| compound | symmetry | system | method | remark | result |
|---|---|---|---|---|---|
| silicon carbide | #186 | O_i at the 90° C-core Shockley partial in the basal plane, 4H polytype, Burgers vector 1/3⟨1-100⟩, line along ⟨11-20⟩, glide plane (0001), core structure: glide set, with the single-period reconstruction, one defect per 12.3 Å of line | r²SCAN | not checked against measurements | charge transition level ε(+2/+1) at the dislocation core, relative to the bulk VBM 1.13 eV; charge transition level ε(+1/0) at the dislocation core, relative to the bulk VBM 1.72 eV; (0/-2) transition level above the bulk valence band maximum for the defect in bulk material 2.03 eV |
| aluminum nitride | #186 | Cr substituting for Al at a c-type threading screw dislocation (TSD), b = [0001], line direction [0001], lowest-energy core found, one defect every 10.0 Å along the line | HSE06 on r2SCAN geometries | not checked against measurements | (0/-1) transition level above the bulk valence band maximum for the defect in bulk material 3.58 eV; (-1/-2) transition level above the bulk valence band maximum for the defect in bulk material 5.11 eV |
| BAs | F-43m | interstitial O at the As core of the 90° Shockley partial, Burgers vector 1/6⟨112⟩, line along ⟨110⟩, glide plane (111), core structure: glide set, with the double-period reconstruction, one defect per 13.5 Å of line | r²SCAN | not checked against measurements; includes the potential of a charged line, which depends on the cell | charge transition level ε(0/-2) at the dislocation core, relative to the bulk VBM 0.49 eV |
| CdTe | F-43m | interstitial Na at the Cd core of the 30° Shockley partial, Burgers vector 1/6⟨112⟩, line along ⟨110⟩, glide plane (111), core structure: glide set, unreconstructed, one defect per 18.5 Å of line | r²SCAN | not checked against measurements; includes the potential of a charged line, which depends on the cell | charge transition level ε(+1/-1) at the dislocation core, relative to the bulk VBM 0.86 eV |
| InP | F-43m | Ni on In's site at the In core of the 30° Shockley partial, Burgers vector 1/6⟨112⟩, line along ⟨110⟩, glide plane (111), core structure: glide set, with its core atoms paired along the line, one defect per 16.7 Å of line | r²SCAN | not checked against measurements | (0/-1) transition level above the bulk valence band maximum for the defect in bulk material 0.40 eV |
| carbon | #227 | interstitial carbon atom at a 90° Shockley partial dislocation, Burgers vector 1/6⟨112⟩, line along ⟨110⟩, glide plane (111), core structure: glide set, with the double-period reconstruction, one defect per 10.1 Å of line | r²SCAN | not checked against measurements | charge transition level ε(+1/0) at the dislocation core, relative to the bulk VBM 0.85 eV; charge transition level ε(0/-1) at the dislocation core, relative to the bulk VBM 2.78 eV; (+1/0) transition level above the bulk valence band maximum for the defect in bulk material 0.61 eV; (0/-1) transition level above the bulk valence band maximum for the defect in bulk material 3.69 eV |
| Si | Fd-3m | Tl on Si's site at the Frank partial of interstitial type, Burgers vector 1/3⟨111⟩, line along ⟨110⟩, fault plane (111), core structure: 5/7 ring, with every atom fourfold, one defect per 15.4 Å of line | r²SCAN | not checked against measurements | (0/-1) transition level above the bulk valence band maximum for the defect in bulk material 0.11 eV |
| aluminum arsenide | #216 | Cu_i at the As-terminated core of the 90° Shockley partial, Burgers vector 1/6⟨112⟩, line along ⟨110⟩, glide plane (111), core structure: glide set, with the double-period reconstruction, one defect per 16.1 Å of line | r²SCAN | not checked against measurements; includes the potential of a charged line, which depends on the cell | charge transition level ε(-1/-3) at the dislocation core, relative to the bulk VBM 0.86 eV |
| AlP | F-43m | Mg on Al's site at the Al core of the 30° Shockley partial, Burgers vector 1/6⟨112⟩, line along ⟨110⟩, glide plane (111), core structure: glide set, with its core atoms paired along the line, one defect per 15.5 Å of line | r²SCAN | not checked against measurements; includes the potential of a charged line, which depends on the cell | charge transition level ε(+1/-1) at the dislocation core, relative to the bulk VBM 1.44 eV |